First-principles data

r2SCAN+rVV10 gives an F atom (bonded to 2 Hf of the surface) of reacted XeF2 (split into Xe (with no bond to the surface) and 2 × F (on Hf)) on hydroxylated monoclinic HfO2(001), with 7.6 bridging OH per nm² (coverage 0.95 per nm²) (remark: other products may be lower) a closest F–Hf contact distance to the surface of 1.99 Å, a d_max(F–Hf) to the surface of 2.16 Å and a height relative to the topmost heavy atom of the surface before adsorption of -0.2 Å.